When a neutral S vacancy (next to 1 Pt and 2 Sn) in TiSn2PtS8 in P2/m, no. 10 (24-atom supercell, elemental reference states) is calculated with r²SCAN+D3(BJ), the defect formation energy is 1.88 eV.
We ran rVV10 on a neutral native Nb interstitial in SnZrNb2S8 in P2/m, no. 10 (24-atom supercell, elemental reference states) and found that its defect formation energy is -1.46 eV.
When a neutral Sn-on-Hf antisite (13-fold site) in Hf6RhSn2 in P-62m (27-atom cell, from the pure elements) is calculated with r²SCAN, the defect formation energy is 1.37 eV.
When a neutral Ag vacancy in Au3Ag in Pmm2, no. 25 (32-atom cell, Ag-rich growth conditions) is calculated with r²SCAN, the defect formation energy is 0.65 eV.
We ran r²SCAN on a neutral W vacancy (site 2 of 4) in TiVW4N6 in Pm, no. 6 (24-atom supercell, elemental reference states) and found that its defect formation energy is -1.57 eV.
When a neutral Ni-on-Mn antisite (next to 4 Mn, 4 Ni and 4 Pt) in Mn3Fe3Pt2Ni4 in P2/m (36-atom cell, from the pure elements) is calculated with GGA-PBEsol, the defect formation energy is -0.21 eV.
We ran r²SCAN+rVV10 on a neutral Ta-on-Mo antisite in TaTiMo2Al12 in I4/mmm, no. 139 (32-atom supercell, elemental reference states) (remark: doubtful: it includes the strain energy of another functional's geometry) and found that its defect formation energy is -0.26 eV.
We ran GGA-PBEsol on a neutral H interstitial in TmFe4Cu3O12 in Im-3 (40-atom cell, from the pure elements) and found that its defect formation energy is 0.22 eV.
We ran r²SCAN on a neutral I vacancy (next to 1 Ge and 2 Sr) in a sheet of SrGe2I6 (27-atom supercell, elemental reference states) (remark: doubtful: it includes the strain energy of another functional's geometry) and found that its defect formation energy is 2.81 eV.
When a neutral Co vacancy in LaCo2B2 in I4/mmm, no. 139 (25-atom supercell, elemental reference states) is calculated with DFT-LDA (remark: doubtful: it includes the strain energy of another functional's geometry), the defect formation energy is 3.48 eV.
We ran mBEEF on a neutral native Au interstitial in Sr2Au4InGa3 in P-4m2, no. 115 (30-atom supercell, elemental reference states) (remark: doubtful: it includes the strain energy of another functional's geometry) and found that its defect formation energy is 0.76 eV.
We ran MACE-MPA-0 (machine-learned potential) on a neutral Ca vacancy (site 1 of 2) in Ca3AsP2 in P-62m, no. 189 (36-atom supercell, elemental reference states) and found that its defect formation energy is 3.23 eV.
We ran optB88-vdW on a neutral W-on-vanadium antisite (site 2 of 6) in ordered V7W0.5Mo0.5 in Cmmm, no. 65 (32-atom supercell, elemental reference states) (remark: doubtful: it includes the strain energy of another functional's geometry) and found that its defect formation energy is -0.08 eV.
We ran GGA-PBEsol on a neutral Ca vacancy (4-fold site) in Ca5Sn3H in Fmmm, no. 69 (36-atom supercell, elemental reference states) and found that its defect formation energy is 2.57 eV.
We ran DFT-LDA on a neutral Cu interstitial in CdSn3Se4 in R-3m (32-atom cell, from the pure elements) (remark: doubtful: it includes the strain energy of another functional's geometry) and found that its defect formation energy is 0.99 eV.
When a neutral W-on-Te antisite (site 3 of 4) in Nb2WSe2Te4 in P3m1, no. 156 (36-atom supercell, elemental reference states) is calculated with vdW-DF-cx (remark: doubtful: it includes the strain energy of another functional's geometry), the defect formation energy is 3.25 eV.